{"compound": "bimolecular gas-phase exchange RhH(CO)4 + Al(CH3)3 → Rh(CH3)(CO)4 + AlH(CH3)2", "method": "ωB97M-V//ωB97X-D3(BJ)", "remark": "not checked against measurements", "H(products) − H(reactants) at 298 K [kJ mol⁻¹]": 77.2, "Gibbs free energy change for the reaction at 100 °C and 1 bar [kJ mol⁻¹]": 78.0, "Gibbs free energy change for the reaction at 200 °C and 1 bar [kJ mol⁻¹]": 77.9, "Gibbs free energy change for the reaction at 300 °C and 1 bar [kJ mol⁻¹]": 77.8, "Gibbs free energy change for the reaction at 400 °C and 1 bar [kJ mol⁻¹]": 77.7}
{"compound": "gas-phase reaction SiH2Cl2 + HF → SiH2FCl + HCl", "method": "r2SCAN-D4//PBE0-D3(BJ)", "molar enthalpy of reaction, Δ_rH_m, at 298 K [kJ mol⁻¹]": -45.2}
{"compound": "gas-phase reaction Co(acac)(CO)2 + H2 → CoH(CO)2 + Hacac", "system": "acac: acetylacetonato", "method": "CCSD(T)//PBE0-D3(BJ)", "remark": "not checked against measurements; a ground state's spin is unsure; a large T1 diagnostic", "molar enthalpy of reaction, Δ_rH_m, at 298 K [kJ mol⁻¹]": 188.9}
{"compound": "gas-phase reaction Al(C2H5)I2 → AlI2 + C2H5", "method": "optB88-vdW//PBE0-D3(BJ)", "remark": "not checked against measurements", "298 K enthalpy of reaction [kJ mol⁻¹]": 285.0}
{"compound": "gas-phase reaction Al(CH3)ClF → AlF + CH3Cl", "method": "r2SCAN-D4//PBE0-D3(BJ)", "remark": "not checked against measurements", "298 K enthalpy of reaction [kJ mol⁻¹]": 308.2}
{"compound": "the gas-phase reaction Si(CH3)2(N(CH3)2)2 + Si(O)(OSiH3)3 → Si(CH2)(CH3)(N(CH3)2)2 + Si(OH)(OSiH3)3", "system": "second reactant: a molecular model of a non-bridging oxygen, which is an Si-O radical; surface modeled: silica", "method": "ωB97M-V//ωB97X-D3(BJ)", "remark": "not checked against measurements", "H(products) − H(reactants) at 298 K [kJ mol⁻¹]": -85.0, "Gibbs free energy change for the reaction at 100 °C and 1 bar [kJ mol⁻¹]": -86.3, "Gibbs free energy change for the reaction at 200 °C and 1 bar [kJ mol⁻¹]": -87.3, "Gibbs free energy change for the reaction at 300 °C and 1 bar [kJ mol⁻¹]": -88.6, "Gibbs free energy change for the reaction at 400 °C and 1 bar [kJ mol⁻¹]": -90.1}
{"compound": "gas-phase reaction Ti(N(CH3)2)4 + C6H5OH → Ti(OC6H5)(N(CH3)2)3 + HN(CH3)2", "system": "second reactant: a molecular model of a phenolic hydroxyl; surface modeled: an oxidised carbon mask, or a resist", "method": "r2SCAN-D4//ωB97X-D3(BJ)", "remark": "not checked against measurements", "H(products) − H(reactants) at 298 K [kJ mol⁻¹]": -77.2}
{"compound": "the gas-phase addition MoOF4 + BH3 → MoH(BH2O)F4", "method": "ωB97M-V//ωB97X-D3(BJ)", "remark": "not checked against measurements; a species has a lower, rearranged form", "H(products) − H(reactants) at 298 K [kJ mol⁻¹]": 9.5, "Gibbs free energy change for the reaction at 100 °C and 1 bar [kJ mol⁻¹]": 56.8, "Gibbs free energy change for the reaction at 200 °C and 1 bar [kJ mol⁻¹]": 69.9, "Gibbs free energy change for the reaction at 300 °C and 1 bar [kJ mol⁻¹]": 83.0, "Gibbs free energy change for the reaction at 400 °C and 1 bar [kJ mol⁻¹]": 95.9}
{"compound": "the gas-phase reaction AlH2(OEt) → AlH2(OH) + C2H4", "method": "r2SCAN-D4//PBE0-D3(BJ)", "remark": "not checked against measurements", "molar enthalpy of reaction, Δ_rH_m, at 298 K [kJ mol⁻¹]": 58.4}
{"compound": "gas-phase reaction Ga(iPr)3 + H2O → Ga(iPr)2(OH) + C3H8", "method": "CCSD(T)//PBE0-D3(BJ)", "remark": "not checked against measurements", "molar enthalpy of reaction, Δ_rH_m, at 298 K [kJ mol⁻¹]": -94.3}
{"compound": "abstraction reaction SiH3N(CH3)2 + Cl → SiH2N(CH3)2 + HCl in the gas phase", "method": "PBE0-D3(BJ)//ωB97X-D3(BJ)", "H(products) − H(reactants) at 298 K [kJ mol⁻¹]": -70.7}
{"compound": "bimolecular gas-phase exchange IrH(CO)4 + Al(CH3)3 → Ir(CH3)(CO)4 + AlH(CH3)2", "method": "PBE0-D3(BJ)//ωB97X-D3(BJ)", "remark": "not checked against measurements", "H(products) − H(reactants) at 298 K [kJ mol⁻¹]": 75.9}